Computed values

| Compound | System | Theory | Remark | Enthalpy relative to the separated reactants at 298 K [kJ/mol] |
|---|---|---|---|---|
| an intermediate of the gas-phase protolysis Pt(OH)F5 + H2O → Pt(OH)2F4 + HF | triplet, whose only reacting bonds are the old Pt-F and the new H-F | r2SCAN-D4//ωB97X-D3(BJ) | not checked against measurements; strong spin-orbit coupling is left out | 75.8 |
| pre-reaction complex for the gas-phase abstraction reaction Al(C2H5)3 + Cl → Al(C2H4)(C2H5)2 + HCl | doublet | ωB97M-V//ωB97X-D3(BJ) | not checked against measurements | -238.2 |